Computed values

* FeZnAl2 intermetallic [No. 123]: DFT-r2SCAN enthalpy of formation -0.12 eV/atom
* Rb2Ce2Fe4O9 [Cmmm]: DFT-HSE06 calculated Eg 1.32 eV
* potassium magnesium neptunium sulfide K2MgNp2S6 [No. 12]: DFT-HSE06 calculated smallest direct gap 2.60 eV
* calcium ruthenium germanide CaRu2Ge2 [No. 139]: DFT-r2SCAN Ca 3d contribution to N(EF) in states per eV per Ca atom 0.21, Ru 4d contribution to N(EF) in states per eV per Ru atom 0.58, Ge 4s contribution to N(EF) in states per eV per Ge atom 0.036, Ge 4p contribution to N(EF) in states per eV per Ge atom 0.17